DFT results

MoCu<sub>3</sub>AsSe<sub>3</sub> (space group Pma2)
functional: SCAN
ΔE<sub>f</sub>: -0.30 eV per atom

KSrSc2Zn8 (space group P6/mmm)
functional: r²SCAN+rVV10
ΔE<sub>f</sub>: -0.26 eV per atom

Al<sub>2</sub>Si<sub>2</sub>O<sub>7</sub> (space group C2/m)
functional: HSE06
ΔE<sub>f</sub>: -2.94 eV per atom
lab value: Al2Si2O7 (metakaolinite): formation enthalpy = -792.7 kcal/mol, or -3.125 eV/atom (298 K)

Al<sub>2</sub>Ni<sub>5</sub>Co (space group I4/mmm)
functional: r2SCAN
ΔE<sub>f</sub>: -0.36 eV per atom

Pd3Au7 (space group P3)
functional: r2SCAN
ΔE<sub>f</sub>: -0.07 eV per atom

MoB2O6 (space group C2)
functional: r2SCAN
ΔE<sub>f</sub>: -2.27 eV per atom

MnCaSiH (space group P4/nmm)
functional: r2SCAN
ΔE<sub>f</sub>: -0.46 eV per atom

Ag<sub>2</sub>Ba<sub>8</sub>As<sub>2</sub>Se<sub>3</sub>S (space group P-4m2)
functional: r2SCAN
ΔE<sub>f</sub>: -1.57 eV per atom

Cs<sub>3</sub>KNa<sub>8</sub>B<sub>4</sub>O<sub>12</sub> (space group Pmm2)
functional: r2SCAN
ΔE<sub>f</sub>: -2.13 eV per atom

Sn<sub>4</sub>Pt<sub>3</sub>Ni (space group P-3m1)
functional: PBEsol
ΔE<sub>f</sub>: -0.52 eV per atom

Sn<sub>20</sub>Zn<sub>19</sub>CdN<sub>40</sub> (space group P-4)
functional: HSE06
ΔE<sub>f</sub>: 0.04 eV per atom

Pb<sub>2</sub>Sb<sub>3</sub>O<sub>9</sub>Cl (space group R-3)
functional: HSE06+D3
ΔE<sub>f</sub>: -1.41 eV per atom

Mg<sub>7</sub>LiTe<sub>7</sub>Cl (space group P-4)
functional: r²SCAN+rVV10
ΔE<sub>f</sub>: -1.09 eV per atom

Cd<sub>12</sub>Mg<sub>17</sub> (space group I-43m)
functional: r2SCAN
ΔE<sub>f</sub>: -0.01 eV per atom

Ac<sub>2</sub>Ba<sub>2</sub>GeS<sub>3</sub> (space group Pmma)
functional: r²SCAN+rVV10
ΔE<sub>f</sub>: -2.04 eV per atom

Pb<sub>8</sub>Li<sub>6</sub>NaCl<sub>24</sub> (space group P-1)
functional: HSEsol
ΔE<sub>f</sub>: -1.43 eV per atom

Ca6Nb10C15 (space group Im-3m)
functional: r2SCAN
ΔE<sub>f</sub>: -0.25 eV per atom

Pd<sub>3</sub>Te<sub>4</sub> (space group C2/m)
functional: r2SCAN
ΔE<sub>f</sub>: -0.34 eV per atom

CuPtPd (space group P3m1)
functional: r2SCAN
ΔE<sub>f</sub>: -0.10 eV per atom

W<sub>10</sub>Mg<sub>6</sub>Li<sub>3</sub>NaN<sub>20</sub> (space group Pmm2)
functional: r2SCAN
ΔE<sub>f</sub>: -0.93 eV per atom

AgBiS (space group Pnma)
functional: r2SCAN
ΔE<sub>f</sub>: -0.10 eV per atom

InHg<sub>7</sub>Cu<sub>16</sub>BiSi<sub>7</sub>Te<sub>32</sub> (space group P-42m)
functional: HSEsol
ΔE<sub>f</sub>: -0.21 eV per atom

BiNaS<sub>2</sub> (space group R-3m)
functional: r²SCAN+rVV10
ΔE<sub>f</sub>: -0.90 eV per atom

ScRbTe<sub>2</sub> (space group R-3m)
functional: r²SCAN+rVV10
ΔE<sub>f</sub>: -1.47 eV per atom

Ti<sub>4</sub>BaO<sub>6</sub> (space group P4/mmm)
functional: r²SCAN+U
ΔE<sub>f</sub>: -2.93 eV per atom

GaScO<sub>3</sub> (space group C2/m)
functional: HSE06
ΔE<sub>f</sub>: -2.86 eV per atom

HgRaSe (space group P4/nmm)
functional: r²SCAN+rVV10
ΔE<sub>f</sub>: -1.39 eV per atom

GaInO<sub>3</sub> (space group Pna2<sub>1</sub>)
functional: HSE06
ΔE<sub>f</sub>: -1.76 eV per atom

CuRbS<sub>4</sub> (space group C2/c)
functional: r2SCAN
ΔE<sub>f</sub>: -0.51 eV per atom

HfZnN<sub>2</sub> (space group R-3m)
functional: r2SCAN
ΔE<sub>f</sub>: -1.07 eV per atom

SrV2O5 (space group Pmmn)
functional: HSE06
ΔE<sub>f</sub>: -2.87 eV per atom

SnPbTe<sub>2</sub> (space group P4/m)
functional: r²SCAN+rVV10
ΔE<sub>f</sub>: -0.26 eV per atom